formula; space group; method; result
trigonal ordered BSe₀.₅S₀.₅; P3m1, No. 156; r²SCAN; "ρ_calc 3.43 g/cm3; energy of cohesion 4.78 eV per atom"
hexagonal Cr₄TaN₅; P-6m2, No. 187; r²SCAN; "ρ_calc 8.21 g/cm3; E_compound − E_competing phases 54 meV per atom; energy of cohesion 5.49 eV per atom"